Calculated properties

| Compound | Space group | Theory | Result |
|---|---|---|---|
| Mn3Fe5 | Cmmm | r2SCAN | resistivity–mean free path product along the worst axis 17.6 ×10⁻¹⁶ Ω m²; spin polarization of the current -10 % |
| NaZn2GaCl6 | C2/c, No. 15 | r²SCAN+rVV10 | size of the Zn NMR quadrupolar coupling C_Q 9.38 MHz; position of the highest-frequency peak in the zinc NQR spectrum 2.51 MHz; V_zz at the Ga nucleus 1.18 ×10²¹ V/m²; quadrupole asymmetry parameter for gallium 0.99; size of the Ga NMR quadrupolar coupling C_Q 4.86 MHz; position of the highest-frequency peak in the gallium NQR spectrum 2.80 MHz |
| FeZrBr7 | Pc, No. 7 | r²SCAN+U+rVV10 | average Bader volume per Fe atom 12.5 Å^3; average Bader volume per Zr atom 13.2 Å^3; average Bader volume per Br atom 38.2 Å^3 |
| Ca2GaGe2 | P4/mbm, No. 127 | r2SCAN | CIELAB lightness L* 76; colour parameter a* -1; CIE 1976 b* coordinate 0.00; C*_ab 1 |
| Cs2CaCu2Cl6 | C2/m, No. 12 | r²SCAN + spin-orbit coupling | valence-band spin splitting Δ_v 0.00 meV; valence-band spin-splitting coefficient α 0.00 eV Å; magnitude of the conduction-band spin splitting 0.00 meV; conduction band spin splitting parameter α_c 0.00 eV Å |
| C15H11I2MnN3 | C2/c | r²SCAN+rVV10 shifted to the HSE06 gap | n(589 nm) at 57° from c 1.68; refractive index along the b axis at 589 nm 2.06; 589 nm refractive index along an indicatrix axis inclined at 19° to a 2.08 |
| Ti10RhSb5 | I422, No. 97 | r2SCAN | 11 component of the elastic stiffness tensor in Voigt notation 246 GPa; 12 component of the elastic stiffness tensor in Voigt notation 101 GPa; 13 component of the elastic stiffness tensor in Voigt notation 69.0 GPa; 33 component of the elastic stiffness tensor in Voigt notation 228 GPa; 44 component of the elastic stiffness tensor in Voigt notation 42.5 GPa; 66 component of the elastic stiffness tensor in Voigt notation 87.2 GPa |
| copper diselenide (CuSe2) | C2/m, No. 12 | r2SCAN | ⟨q_Bader⟩(Cu) 0.52 e; ⟨q_Bader⟩(Se) -0.26 e |